Calculated properties

Calculations on adsorbed CHNHC on Ru(10-11) with r2SCAN+rVV10//rev-vdW-DF2 (remark: the same calculation in rev-vdW-DF2 missed its lab check) yield a ΔE_form with CH₄, NH₃ and H₂ gases as the energy reference of 2.22 eV.
With RPBE//rev-vdW-DF2, we obtain for CH₃CHCHC/TiN(100) with mixed N/Ti termination (remark: the same calculation in rev-vdW-DF2 missed its lab check) a formation energy with CH₄(g) and H₂(g) as reference states of 6.33 eV.
With DD-PBE0, we obtain for N_O in a-InGaZnO₄ (at an O site originally bonded to Zn at 1.91 Å, In at 2.09 Å, In at 2.18 Å, In at 2.27 Å, Fermi level at the conduction band minimum, against ½N2 and ½O2) (remark: a learned potential made the glass; not checked against measurements, and a related check on crystals missed; a single hole may be bound too weakly; one site in one model) an energy required to form the defect in charge state 0 of 4.88 eV.
Calculations on AlCpI adsorbed on Al/Ni-terminated NiAl(110) with RPBE//rev-vdW-DF2 (remark: the same calculation in rev-vdW-DF2 missed its lab check; some starts fell apart, so it may be short-lived) yield a formation energy ΔEf with respect to solid aluminum and gaseous CH₄, HI and H₂ of 5.01 eV.
With optB88-vdW//rev-vdW-DF2, we obtain for Ir(C2H4)Cp adsorbed on Si-terminated IrSi(011) (axes b < a < c) (remark: the same calculation in rev-vdW-DF2 missed its lab check) an energy of formation from Ir(s), CH₄(g) and H₂(g) of 6.84 eV.
With rev-vdW-DF2, we obtain for N(CH₃)₂ adsorbed on Ir(111) with an F precoverage of 9.7 nm⁻² (1.03 nm² cell) (remark: this method missed its lab check on clean surfaces) a ΔE_form with CH₄, NH₃ and H₂ gases as the energy reference of 0.22 eV and a change in adsorption energy relative to the clean surface (positive = weaker binding) of -0.95 eV.
Calculations on RhH(CO)2 adsorbed on Rh(111) with r2SCAN+rVV10//rev-vdW-DF2 (remark: the same calculation in rev-vdW-DF2 missed its lab check; the slab's lower magnetic state isn't used) yield a formation energy ΔEf with respect to solid rhodium and gaseous CH₄, H₂O and H₂ of 2.25 eV.
With rev-vdW-DF2, we obtain for SiHI adsorbed on the Si-terminated (10-11) surface of hexagonal MoSi₂ (remark: this method missed its lab check; the surface itself rearranges; some starts fell apart, so it may be short-lived) a ΔE_form with SiH₄, HI and H₂ gases as the energy reference of -1.84 eV.